Crystal  System  Functional  Remark  Mean Ca Born charge Z* parallel to a [e]  Mean Born effective charge Z*bb of Ca [e]  Mean Born effective charge Z*cc of Ca [e]  Mean Ti Born charge Z* parallel to a [e]  Mean Born effective charge Z*bb of Ti [e]  Mean Born effective charge Z*cc of Ti [e]
Ti-site co-substituted CaTiO3 perovskite (1 Mg + 2 Nb, 8-f.u. cell)  lowest-energy configuration found, zero stress, space group P1, pseudocubic axes with a ≤ b ≤ c  PBEsol on r²SCAN+rVV10 geometries  not checked against measurements  2.43  2.48  2.46  6.78  6.73  6.10